DFT results

Crystal, Symmetry, System, Functional, Computed smallest direct gap [eV]
CuAgSb2S4, Pmn21, -, PBEsol+U, 1.004
Sr3CaSe4, Pm-3m, +3.38% shear strain between [110] and [001], GW (G0W0 from PBE), 3.354
C26H12F2N2O4, #14, at 0.5 GPa, HSE06+D3, 2.461
Cs3K2AuBi2, #166, +3.6% [0001]/[11-20] shear strain, r2SCAN, 1.252